Calculated properties

Formula, Case, Theory, Remark, Activation barrier (from the adsorbed state) [eV], Transition-state energy (relative to the separated reactants) [eV], Reverse barrier (from the adsorbed products) [eV], "Overall barrier (largest rise from any state to a later one, desorption included) [eV]"
amorphous SiO2 slab with an areal density of 4.1 OH per nm², "etch step (*O)2SiF(OH) + HF(g) + HF(g) → (*O)2SiF2 + HF(g) + H2O(g) (HF replacing OH, with a second HF as the proton's relay), at a site where one Si atom starts bonded to F at 1.59, O at 1.59, O at 1.61, O at 1.63 Å, 1.45 nm² cell", r2SCAN+rVV10, "this method missed its lab check on barriers; one patch of a glass that a learned potential made; one site of one small amorphous model; the reference surface relaxed to a lower form; the surface is metastable, as it has a lower form", 0.67, -0.53, 0.80, 1.06
F-Si(111) surface with each top Si atom singly terminated, "etch step (*Si)3SiF + H2O(g) → (*Si)3Si(OH) + HF(g) (H2O replacing F), 1.15 nm² cell", rev-vdW-DF2//r2SCAN+rVV10, r2SCAN+rVV10 missed its lab check on barriers, 0.80, 0.58, 0.56, 0.80